Q: What does HSE give for RbLu2CuSeS3 (space group Cmcm)?
A: The calculated least direct gap is 1.95 eV and the calculated band gap with spin-orbit coupling is 1.81 eV.

Q: What does r²SCAN give for RbKNaH3 (space group P21/m)?
A: The nearest neighbours (Na–H) is 2.31 Å, the nearest neighbours (K–H) is 2.77 Å and the nearest neighbours (Rb–H) is 2.93 Å.

Task: estimate the r²SCAN result for orthorhombic Fe2 Ni1 Pt3 (space group Cmmm, orthorhombic).
Answer: formation energy -0.31 eV/atom

Q: What does HSE give for rhombohedral B2 Ba1 O6 Ru1 (space group R-3c, rhombohedral)?
A: The calculated least direct gap is 2.10 eV.

Task: estimate the r²SCAN result for orthorhombic Ge1 Mg5 Rh6 (space group Immm, orthorhombic).
Answer: plasma frequency 5.31 eV, rms Fermi velocity 6.57 ×10⁵ m/s, resistivity times mean free path 11.8 ×10⁻¹⁶ Ω m², lowest plasma frequency 5.24 eV, highest plasma frequency 5.39 eV and resistivity times mean free path along best axis 11.6 ×10⁻¹⁶ Ω m²

Task: estimate the r²SCAN result for orthorhombic Ga1 La3 Rh3 (space group Cmcm, orthorhombic).
Answer: formation energy -0.80 eV/atom

Q: What does r²SCAN give for orthorhombic C2 Hf3 N1 (space group Immm, orthorhombic)?
A: The permittivity at 633 nm (ε1) is 1.6 and the permittivity at 633 nm (ε2) is 5.2.

Task: estimate the r2SCAN+U result for orthorhombic Cr1 Ni1 O9 P2 Zn1 (space group Pnma, orthorhombic).
Answer: mean Bader charge (Zn) 1.47 e, mean Bader charge (Ni) 1.42 e, mean Bader charge (Cr) 2.11 e, mean Bader charge (P) 3.88 e and mean Bader charge (O) -1.42 e